Calculated properties

r²SCAN+rVV10 gives the band of the rock of CH3 bonded to Si (the highest in wavenumber of 3 such; 3 modes per cell) at the reacting site after the step Si-H* + SiMe3(NMe2) → Si-SiMe3* + HNMe2 on (110) face of silicon with one hydrogen atom chemisorbed on each outermost atom (supercell cross-section 1.3 nm²) (remark: the product may have lower forms) a harmonic band position averaged over modes with intensities as weights of 850 1/cm and a harmonic wavenumber with deuterium substituted for hydrogen of 710 1/cm.